Formula & Space group & Case & Functional & Remark & Result \\
\hline
α-cristobalite SiO2(101) with 4.9 single silanols per nm² & - & band of the Si-O stretch of OH bonded to Hf and Si (one mode per cell) at the reacting site before the step O-HfBr3* + H2O → O-HfBr2(OH)* + HBr (earlier: HfBr4 binds at O-H and loses Br as HBr), 1.6 nm² cell & GGA-PBEsol & such values missed their lab check in r2SCAN+rVV10; less sure, as it couples to atoms that were held & harmonic wavenumber 802 cm-1 \\
α-gallium nitride & - & N-B pair (N_i–B_Ga), charge +1, Cs symmetry, local vibrational mode: the 7th highest of 8, shared by the defect's B and N, in a phonon gap & r²SCAN & its lab check passed, but had no case like this & harmonic wavenumber 406 cm-1; harmonic wavenumber (¹⁵N in place of ¹⁴N at the defect's N) 399 cm-1; harmonic wavenumber (¹⁰B in place of ¹¹B at the defect's B) 408 cm-1; harmonic wavenumber (¹⁵N in place of ¹⁴N at an N 1.65 Å from the defect's B) 404 cm-1 \\
bare (0001) surface of β-Si3N4 & - & band of the N-C stretch of CH2 bonded to C and N (mixed with the C-C stretch of CH3 bonded to C; the 3rd highest in wavenumber of 4 such; 2 modes per cell) at the reacting site after the step Hf(NEtMe)4 → Hf(NEtMe)3* + NEtMe*, 1.5 nm² cell & r2SCAN+rVV10 & such values missed their lab check in r2SCAN+rVV10; the product may have lower forms & harmonic wavenumber (intensity-weighted mean) 880 cm-1; harmonic wavenumber with D in place of H 735 cm-1 \\
amorphous InGaZnO4 surface model (OH coverage = 6.9 nm⁻²) & - & band of the bend of OH bonded to Ga and In (the higher in wavenumber of 2 such; one mode per cell) at the reacting site after the step O-AlCl2* + H2O → O-AlCl(OH)* + HCl (earlier: AlCl3 monomer binds at O-H and loses Cl as HCl), 1.2 nm² cell & rev-vdW-DF2 & such values missed their lab check in r2SCAN+rVV10; one small patch, and a learned potential made the glass; the product may have lower forms & harmonic wavenumber 1104 cm-1 \\
clean Cu(110) & - & band of the rock of CH3 bonded to Si (mixed with the antisymmetric Si-C stretch of CH3 bonded to Si; the lower in wavenumber of 2 such; 4 modes per cell) at the reacting site after the step SiMe3(NMe2) → SiMe3* + NMe2*, 1.1 nm² cell & GGA-PBEsol & such values missed their lab check in r2SCAN+rVV10; the product may have lower forms & harmonic wavenumber (intensity-weighted mean) 677 cm-1 \\
(2×1)-reconstructed Si(100) surface with each dimer atom capped by a single H & - & band of the C-C stretch of CH3 bonded to C (mixed with the rock of CH3 bonded to C; the 3rd highest in wavenumber of 3 such; 4 modes per cell) at the reacting site after the step Si-H* + Hf(NEt2)4 → Si-Hf(NEt2)3* + HNEt2, 1.2 nm² cell & rev-vdW-DF2 & the product may have lower forms & harmonic wavenumber (intensity-weighted mean) 887 cm-1 \\
tetragonal HfSiO4 (hafnium silicate) & I41/amd & Si-N pair (SiHf–NO), charge 0, Cs symmetry, local vibrational mode: the highest of 3, mainly a stretch of Si-N, in a phonon gap & RPBE at r2SCAN's lattice & its lab check passed, but had no case like this; may depend on the cell's size and k-points & harmonic wavenumber 824 cm-1 \\
bare Ru(0001) & - & band of the umbrella of CH3 bonded to two Ru (mixed with the antisymmetric deformation of CH3 bonded to two Ru; one mode per cell) at the reacting site after the step AlMe3 → AlMe2* + Me*, 1.0 nm² cell & r2SCAN+rVV10 & such values missed their lab check in r2SCAN+rVV10; the product may have lower forms & harmonic wavenumber 1336 cm-1; harmonic wavenumber with D in place of H 994 cm-1 \\
clean Co(0001) & - & band of the bend of CH bonded to two C and two Co (the lower in wavenumber of 2 such; one mode per cell) at the reacting site after the step aniline → NHPh* + H* (aniline dissociates at a bond to H), 0.8 nm² cell & r2SCAN+rVV10 & such values missed their lab check in r2SCAN+rVV10; the product may have lower forms & harmonic wavenumber 861 cm-1 \\
wurtzite ZnO & P63mc & S on O's site next to a vacancy of Zn, charge 0, Cs symmetry, local vibrational mode: the 3rd highest of 4 found about its light atoms, in a phonon gap & RPBE at r2SCAN's lattice & its lab check passed, but had no case like this & harmonic wavenumber 355 cm-1 \\
diamond-cubic Ge & Fd-3m & Bi on Ge's site next to C on Ge's site, at the measured lattice, charge +1, C3v symmetry, local vibrational mode: the highest of 2, 2-fold degenerate & r²SCAN & - & harmonic wavenumber 528 cm-1; harmonic wavenumber (64-site cell, one k-point) 539 cm-1; harmonic wavenumber (¹³C in place of ¹²C at the defect's C) 509 cm-1 \\
zinc blende gallium phosphide & F-43m & O-Cd pair (OP–CdGa), charge 0, C3v symmetry, local vibrational mode: the only one, in a phonon gap & PBEsol at r2SCAN's lattice & its lab check passed, but had no case like this & harmonic wavenumber (64-site cell, one k-point) 275 cm-1 \\
hydroxyl-covered (0001) face of alpha-Al2O3 with 15.3 bridged OH groups/nm² & - & band of the symmetric Hf-O stretch of O bonded to C and Hf (mixed with the motion of the slab's own bonds; one mode per cell) at the reacting site after the step O-H* + Hf(OMe)4 → O-Hf(OMe)3* + MeOH, 1.4 nm² cell & GGA-PBEsol & such values missed their lab check in r2SCAN+rVV10; the product may have lower forms; less sure, as it couples to atoms that were held & harmonic wavenumber 453 cm-1 \\
clean Rh(111) & - & band of the antisymmetric Rh-C stretch of C bonded to O and three Rh (mixed with the skeletal bend at C bonded to O and three Rh; one mode per cell) at the reacting site after the step Ni(CO)4 → Ni(CO)3* + CO*, 1.0 nm² cell & GGA-PBEsol & such values missed their lab check in r2SCAN+rVV10; the product may have lower forms & harmonic wavenumber 322 cm-1 \\
orthorhombic HfO2 (hafnium oxide) & Pca21 & N-Mg pair (NO–MgHf), charge +2, at a 3-fold site of O, C1 symmetry, local vibrational mode: the 2nd highest of 2, an asymmetric O-N-O stretch & HSE06 at r2SCAN's lattice & its lab check passed, but had no case like this & harmonic wavenumber 1023 cm-1 \\
CuAu-I ordered InGaAs2 & - & vacancy-Si pair (VGa–SiIn), In and Ga in alternate (001) planes (the real alloy is mostly random), charge -2, C1 symmetry, local vibrational mode: the highest of 3 & r²SCAN & - & harmonic wavenumber 376 cm-1; harmonic wavenumber (64-site cell, one k-point) 384 cm-1; harmonic wavenumber (³⁰Si in place of ²⁸Si at the defect's Si) 365 cm-1 \\